Compound, Symmetry, System, Theory, Result
MgZnO2, P3m1, "neutral Mg vacancy (site 1 of 3), 36-atom cell, from the pure elements", PBEsol, formation enthalpy 8.7 eV
ZrHfS₄, "C2/m, No. 12", -, PBE+D3(BJ), unit-cell edge length a 13.07 Å; b 3.616 Å; c-axis lattice parameter 6.263 Å